Simulation summary

With vdW-DF, we obtain for YLa6Se8 (space group I4/mmm) a density of states N(E) averaged over approximately EF ± 0.4 eV of 0.543 states/eV per atom.
With r2SCAN, we obtain for a substitutional Pb impurity at the Sn site in Sn2Ag (space group I4/mmm) (1 in every 18 substituted) a density of states N(E) averaged over approximately EF ± 0.4 eV of 0.371 states/eV per atom.
With r2SCAN, we obtain for a substitutional Sn impurity at the In site in InYb3C (space group Pm-3m) (1 in every 8 substituted) (remark: doubtful) a density of states N(E) averaged over approximately EF ± 0.4 eV of 5.454 states/eV per atom.
With r2SCAN, we obtain for Zn substituting for Mn in MgMnPt2 (space group P4/mmm) (1 in 8) (remark: not the ground state) a density of states N(E) averaged over approximately EF ± 0.4 eV of 0.235 states/eV per atom, a near-EF spin polarization of -21.90 %, a total magnetization of the cell of 32.34 μ_B and a largest local magnetic moment (spin contribution) of 4.109 μ_B.
With HSE06, we obtain for Cl substituting for O in CuAl2O4 (space group Fd-3m) (1 in 16) a density of states N(E) averaged over approximately EF ± 0.4 eV of 0.000 states/eV per atom, a total magnetization of the cell of 3 μ_B and a largest local magnetic moment (spin contribution) of 0.801 μ_B.
Calculations on a neutral Ag interstitial in Cu2Ag5 (space group C2/m) (supercell of 35 atoms) with PBEsol yield a density of states N(E) averaged over approximately EF ± 0.4 eV of 0.279 states/eV per atom.
With MGGAC, we obtain for a neutral W-site vacancy (site 2 of 3) in MoW6Ta (space group Cmmm) (supercell of 32 atoms) a density of states N(E) averaged over approximately EF ± 0.4 eV of 0.437 states/eV per atom.
With MS-B86bl, we obtain for Nb7Ir6 (space group R-3m) a density of states N(E) averaged over approximately EF ± 0.4 eV of 0.834 states/eV per atom.
With r2SCAN+rVV10, we obtain for Ni substituting for Rh (next to 8 Rh and 4 V) in VRh6Ga (space group P4/mmm) (1 in 24) a density of states N(E) averaged over approximately EF ± 0.4 eV of 0.810 states/eV per atom.
Calculations on Zr4NbZn3 (space group P4/mmm) with PBEsol yield a density of states N(E) averaged over approximately EF ± 0.4 eV of 0.848 states/eV per atom.
With OFR2, we obtain for Ta2CSe2 (space group C2/m) a density of states N(E) averaged over approximately EF ± 0.4 eV of 0.216 states/eV per atom.
Calculations on a neutral Y-site vacancy in Sc2YN (space group R-3m) (supercell of 36 atoms) with HSE06 yield a density of states N(E) averaged over approximately EF ± 0.4 eV of 0.726 states/eV per atom.
Calculations on a substitutional Na impurity at the Nb site in L12 Rh3Nb (doped with 25% sodium) with LDA yield a density of states N(E) averaged over approximately EF ± 0.4 eV of 0.835 states/eV per atom.
With HSE06, we obtain for InCu5 (space group Cmmm) a density of states N(E) averaged over approximately EF ± 0.4 eV of 0.245 states/eV per atom.
Calculations on Cd substituting for Ge in Hf4Co7Ge6 (space group Im-3m) (16.7% Cd) with OFR2 yield a density of states N(E) averaged over approximately EF ± 0.4 eV of 0.549 states/eV per atom.
With HSE06, we obtain for a substitutional Pd impurity at the Cu site (site 3 of 5) in InCu10La (space group Pmmm) (1 in every 20 substituted) a density of states N(E) averaged over approximately EF ± 0.4 eV of 0.321 states/eV per atom.
With r2SCAN, we obtain for a neutral Cu vacancy (site 3 of 3) in CoNi3Cu4 (space group Cmm2) (32-atom cell) a density of states N(E) averaged over approximately EF ± 0.4 eV of 0.843 states/eV per atom, a near-EF spin polarization of -59.44 % and a largest local magnetic moment (spin contribution) of 2.042 μ_B.
Calculations on a substitutional Pb impurity at the Fe site in full-Heusler FeCo2Si (1 in every 8 substituted) with PBEsol yield a density of states N(E) averaged over approximately EF ± 0.4 eV of 1.007 states/eV per atom, a total magnetization of the cell of 38.78 μ_B and a largest local magnetic moment (spin contribution) of 2.737 μ_B.
With r2SCAN+rVV10, we obtain for a neutral Ta-site vacancy (next to 12 Co, 3 Ta and 1 W) in Co8WNbTa2 (space group P3m1) (supercell of 36 atoms) a density of states N(E) averaged over approximately EF ± 0.4 eV of 1.071 states/eV per atom, a near-EF spin polarization of -28.06 %, a total magnetization of the cell of 40.95 μ_B and a largest local magnetic moment (spin contribution) of 1.798 μ_B.
With r2SCAN+rVV10, we obtain for a neutral Hf-site vacancy (site 4 of 4) in TaHf4VC6 (space group P1) (supercell of 36 atoms) a density of states N(E) averaged over approximately EF ± 0.4 eV of 0.246 states/eV per atom.
With PBEsol, we obtain for a neutral Pd-site vacancy (next to 8 Pd and 4 Ti) in BiPd6Ti (space group P4/mmm) (supercell of 32 atoms) a density of states N(E) averaged over approximately EF ± 0.4 eV of 0.518 states/eV per atom.
Calculations on a neutral Ni-site vacancy in Ni4ZrP2 (space group P4_2/mnm) (supercell of 28 atoms) with PBEsol yield a density of states N(E) averaged over approximately EF ± 0.4 eV of 0.709 states/eV per atom.
With r2SCAN, we obtain for a substitutional Au impurity at the Cu site (site 1 of 3) in Cu9YMg2 (space group R-3m) (doped with 11.1% gold) a density of states N(E) averaged over approximately EF ± 0.4 eV of 0.421 states/eV per atom.
Calculations on a substitutional C impurity at the N site (next to 4 Ga) in AlGa3N2P2 (space group R3m) (doped with 12.5% carbon) with HSE06 yield a density of states N(E) averaged over approximately EF ± 0.4 eV of 0.088 states/eV per atom.
With r2SCAN, we obtain for Au substituting for Pt in MnPt2Ag (space group P2/m) (1 in 16) a density of states N(E) averaged over approximately EF ± 0.4 eV of 0.456 states/eV per atom, a total magnetization of the cell of 0.000 μ_B and a largest local magnetic moment (spin contribution) of 4.109 μ_B.
With HISS, we obtain for the neutral H interstitial in Hf4C3S (space group R-3m) (supercell of 32 atoms) a density of states N(E) averaged over approximately EF ± 0.4 eV of 0.209 states/eV per atom.
Calculations on a substitutional Zr impurity at the Al site in Al12W (space group Im-3) (1 in every 24 substituted) with rev-vdW-DF2 yield a density of states N(E) averaged over approximately EF ± 0.4 eV of 0.383 states/eV per atom.
Calculations on a substitutional Fe impurity at the Al site (site 1 of 2) in D022 tantalum trialuminide (1 in every 27 substituted) with PBEsol yield a density of states N(E) averaged over approximately EF ± 0.4 eV of 0.292 states/eV per atom, a near-EF spin polarization of -17.62 %, a total magnetization of the cell of 3.267 μ_B and a largest local magnetic moment (spin contribution) of 2.609 μ_B.
With N12, we obtain for a substitutional Mn impurity at the Fe site in Al8Fe4Hf (space group I4/mmm) (doped with 25% manganese) a density of states N(E) averaged over approximately EF ± 0.4 eV of 0.632 states/eV per atom, a near-EF spin polarization of -11.29 %, a total magnetization of the cell of 4.731 μ_B and a largest local magnetic moment (spin contribution) of 1.406 μ_B.
With PBEsol, we obtain for Zr substituting for Ni in L12 Ni3Sn (space group Pm-3m) (1 in 24) a density of states N(E) averaged over approximately EF ± 0.4 eV of 0.652 states/eV per atom.
With HSE06, we obtain for Pt2YCa (space group P4/mmm) a density of states N(E) averaged over approximately EF ± 0.4 eV of 0.370 states/eV per atom.
With r2SCAN, we obtain for a neutral Mn-on-Au antisite (site 3 of 4) in MnAu9Ag2 (space group P4/mmm) (24-atom cell) (remark: not the ground state) a density of states N(E) averaged over approximately EF ± 0.4 eV of 0.300 states/eV per atom, a near-EF spin polarization of -9.50 %, a total magnetization of the cell of 13.67 μ_B and a largest local magnetic moment (spin contribution) of 4.459 μ_B.